DFT results

crystal	space group	functional	result
tetragonal CaCu8Zn4	I4/mmm, no. 139	r²SCAN	mean Bader charge on calcium atoms 1.40 e; mean Bader charge on copper atoms -0.18 e; mean Bader charge on zinc atoms 0.00 e
monoclinic Ba3MgAg3	C2/m, no. 12	r²SCAN	mean Bader charge on barium atoms 1.08 e; mean Bader charge on magnesium atoms 0.94 e; mean Bader charge on silver atoms -1.40 e